formula  system  functional  remark  result
CCHCCO* fragmentation step giving CCHC* + CO* on an Ru(10-15) slab  -  optB88-vdW//rev-vdW-DF2  not checked against measurements  reaction energy at infinite separation of the adsorbed species -0.70 eV
bare molybdenum(110)  reaction Hacac → C5H7O2* + H* (by C-H scission; Hacac = acetylacetone (enol)), 1.12 nm² surface unit cell  rev-vdW-DF2//r2SCAN+rVV10  not checked against measurements  E(adsorbed products) − E(separated reactants), with the surface annealed -3.11 eV
a-SiO2 (4.1 OH/nm²)  reaction O-[C3H9Si]* + HfCp2Me2 → O-Hf(C5H5)2Me* + [C3H9Si]Me (HfCp2Me2 = bis(cyclopentadienyl)dimethylhafnium) at a full inhibitor layer of (dimethylamino)trimethylsilane (bound by SiMe3(NMe2) + H* → SiC3H9* + C2H7N; 2.8 per nm²), less one molecule per cell,, 1.45 nm² surface unit cell  HSE06-D3(BJ)//r2SCAN+rVV10  not checked against measurements; one patch of a glass that a learned potential made; the separated products may be too high; the slab has a lower form  ΔE_rxn (separated reactants → separated products) -0.71 eV
surface reaction C2H2_ads → CHC_ads + H_ads on single-crystal Cu(111)  -  r2SCAN+rVV10//rev-vdW-DF2  not checked against measurements  reaction energy at infinite separation of the adsorbed species 0.53 eV
reaction Mo(CO)* → Mo* + CO* on Si-terminated hexagonal MoSi2(10-11)  -  r2SCAN+rVV10//rev-vdW-DF2  this method puts whole depositions too far uphill  reaction energy at infinite separation of the adsorbed species 0.45 eV
CCHCCHCHCHCO* fragmentation step giving CHCHCHCCHC* + CO* on an Rh(111) slab  -  rev-vdW-DF2  not checked against measurements  reaction energy at infinite separation of the adsorbed species -0.47 eV